elementary step MoO<sub>2</sub>Cl<sub>2</sub>* + Si* → MoO<sub>2</sub>Cl* + SiCl* on Mo(111)
functional: rev-vdW-DF2
remark: this method puts whole depositions too far uphill
reaction energy (each species adsorbed separately): 0.66 eV